Formula; Case; Method; Remark; Core-level Co 2p3/2 binding energy (from the Fermi level, calibrated to one measured line) [eV]
clean Co(0001) surface; "surface Co atom (bonded to 9 Co, and to Cl of the adsorbate; 0.1 Å above the adsorbate-free surface's top heavy atom; one of 2 alike) beside the adsorbed product of the step BCl3 → BCl2* + Cl*, coverage 1.19 per nm²"; PBEsol ΔSCF on r²SCAN+rVV10 geometries; "its lab check passed, but had no case like this; its calibration, in a metal, may not carry over; the product may have lower forms; about the mean of a spin-split line"; 778.16